Formula; Case; Method; Remark; max. KE of any other atom (E_PKA = 11.9 eV) [eV]
tungsten diselenide; selenium recoil atom, 2H, 3-fold W-coordinated PKA, 150 atoms, T = 0 K, r2SCAN+rVV10 lattice constants, PKA direction [-0.11 -0.89 1 -0.55] at 104° to a bond, impact parameter 1.2 Å on the Se atom 4.9 Å ahead; r2SCAN molecular dynamics; may be off, as a trajectory didn't conserve energy well; 0.4